Within TM, hexagonal metallic rhodium [P6_3/mmc, No. 194] (remark: doubtful) is found to have a density of states within about 0.2 eV of the Fermi energy of 1.486 states/eV per atom. rhombohedral Cu3InSnSe2 [R-3m, No. 166] was studied in SG4, where its V/N equals 18.2 Å³ per atom. Within DFT-HSE06, orthorhombic Ge2Si5C [Pmm2, No. 25] is found to have a heat of formation of 0.20 eV/atom. Within r2SCAN+SOC, Zr2TaC2 [C2/c] is found to have a density of states within about 0.2 eV of the Fermi energy of 0.351 states/eV per atom. Within DFT-HSE06, ScAgSe2 [R3m] (+3% uniaxial strain along [0001], other dimensions held) is found to have a calculated bandgap energy of 1.73 eV. Within PET-OMAD-S (machine-learned potential), trigonal NaLiBe2P2 [P-3m1, No. 164] is found to have a shear modulus (VRH average) of 39.59 GPa, a Hill-averaged Young's modulus of 94.94 GPa, a c11 of 188.4 GPa, a c12 of 45.76 GPa, a c13 of 19.18 GPa and a c33 of 44.98 GPa. cubic Ba2Ge [Fm-3m, No. 225] was studied in DFT-r2SCAN, where its bulk modulus equals 22 GPa. orthorhombic La2InSi2 [Immm, No. 71] was studied in DFT-PBEsol, where its V/N equals 24.2 Å³ per atom. Within DFT-PBEsol, tetragonal CoMn3Ni4 [P4/mmm, No. 123] (uniaxial strain ε = +0.8% along [110]) (remark: not the ground state) is found to have a lowest zone-center optical phonon frequency (negative if imaginary) of 93.78 cm-1. Within DFT-PBEsol, MgCd3Te4 [Pmm2] (remark: without LO-TO splitting) is found to have a top zone-centre optical mode of 251 cm-1. tetragonal Zr4RuPd [P4/mmm, No. 123] was studied in DFT-r2SCAN, where its density of states within about 0.2 eV of the Fermi energy equals 0.768 states/eV per atom. Au4Si [I-42m] (-1.5% uniaxial strain along [110]) was studied in PET-OMat-S (machine-learned potential), where its V/N equals 18.4 Å³ per atom. tetragonal Si3C2Ge [I-4m2, No. 119] (-3% (100) biaxial strain) was studied in DFT-PBEsol, where its V/N equals 12.8 Å³ per atom. Within revM11, Sr2CdSb2 [Cmc21] (+1% uniaxial strain along [001]) is found to have a calculated bandgap energy of 5.10 eV. Within DFT-HSE06, rhombohedral La2CoNiS6 [R-3, No. 148] is found to have a calculated bandgap energy of 0.00 eV. Within DFT-PBEsol, cubic Mg2LuAg [F-43m, No. 216] is found to have a density ρ of 6.611 g/cm^3, a mean NN distance of 3.001 Å, an a of 6.931 Å and an average of the 8 shortest interatomic distances from the Lu site of 3.001 Å. Within r2SCAN+rVV10, trigonal In6P2AsSb3 [P3m1, No. 156] is found to have a V/N of 30.4 Å³ per atom. Within MACE-MPA-0 (machine-learned potential), B2AsN [P-4m2] (remark: doubtful: it relaxed to a cell whose proportions differ from the given one's by over 8%; without LO-TO splitting) is found to have a top zone-centre optical mode of 773 cm-1. Within DFT-HSE06, orthorhombic CoCuPd8 [Cmmm, No. 65] (P = 9 GPa) is found to have a magnetic moment of 0.46 Bohr magnetons per atom. ScAgCuZn [F-43m] was studied in LAK, where its heat of formation equals -0.13 eV/atom. orthorhombic VCrPt4 [Pmmm, No. 47] (uniaxial strain ε = +3% along [010]) was studied in v2-sregTM, where its magnetic moment equals 0.31 Bohr magnetons per atom. Within PET-OMat-S (machine-learned potential), tetragonal Ti6MoW3Al2 [I4mm, No. 107] is found to have a transverse wave speed cT in a polycrystalline solid of 2.079 km/s and a Debye temperature derived from elastic moduli of 276.4 K. Within r2SCAN+D3(BJ), trigonal Sn3Se4Te2 [P3m1, No. 156] (P = 3 GPa) is found to have an a of 3.870 Å, a unit-cell edge length c of 18.08 Å, a density ρ of 6.565 g/cm^3, a mean NN distance of 2.754 Å, a min. Sn–1NN distance of 2.712 Å and a longest Sn–X distance (X = first-shell neighbor) of 2.878 Å. Within DFT-r2SCAN, orthorhombic VCu5 [Cmmm, No. 65] (remark: not the ground state) is found to have a heat of formation of 0.11 eV/atom.